WC run on (010)-oriented orthorhombic Mo₃Ti surface [Cmmm, No. 65], 9.0 Å film finished: work function = 4.65 eV
HSE06 run on Mg5Pt3 [I4/mcm], (101) surface, 7.0 Å film finished: work function = 3.62 eV